Computed values

| Crystal | Symmetry | Case | Theory | Remark | Result |
|---|---|---|---|---|---|
| FrK2NbO4 | I-42m | - | r2SCAN meta-GGA | - | atomic volume 22 A^3/atom |
| IrAlF6 | R-3 | (10-10)-oriented surface, d_slab = 4.3 Å | HISS | - | valence band maximum below the vacuum level 9.4 eV |
| MgHg3Te4 | Pmn21 | neutral Te vacancy (site 3 of 3), 32-atom cell, from the pure elements | HSE06 hybrid DFT | doubtful: it includes the strain energy of another functional's geometry | formation enthalpy 1.7 eV |
| AgCu6 | R-3 | (11-20)-oriented surface, d_slab = 3.4 Å | HSE06 hybrid DFT | doubtful: it includes the strain energy of another functional's geometry | γ_surf 1.4 J/m^2 |
| RbAuSeS2 | C2/c | (010) surface, 12.4 Å film | r2SCAN meta-GGA | - | valence band maximum below the vacuum level 4.6 eV |
| CdZnTe2 | C2 | Ag(Cd) center (site 2 of 3), 1 of 9 replaced | r2SCAN meta-GGA | - | cell length a 6.282 angstrom; length of lattice vector b 19.11 angstrom; unit-cell parameter c 6.304 angstrom; average distance from the impurity site to the 4 nearest atoms 2.760 angstrom; volume change per atom -0.726 % |
| BaLaAgS3 | Cmcm | Br(S) center (5-fold site), 1 of 18 replaced | r2SCAN meta-GGA | - | cell length a 4.261 angstrom; length of lattice vector b 13.87 angstrom; unit-cell parameter c 10.82 angstrom; average nearest-neighbor distance at the doped site 2.862 angstrom; volume change per atom 0.729 % |
| SrCo4Ge6 | I-42m | (001)-oriented surface, d_slab = 12.8 Å | r2SCAN meta-GGA | - | γ_surf 1.1 J/m^2 |